Ge2SbGaTeSe4 (P3m1, No. 156)
functional: MACE-MPA-0 (machine-learned potential)
remark: doubtful: it includes the strain energy of another functional's geometry
energy of mixing from Ge2SbGaTe5 and Ge2SbGaSe5 in the P3m1 structure: 12.24 meV/atom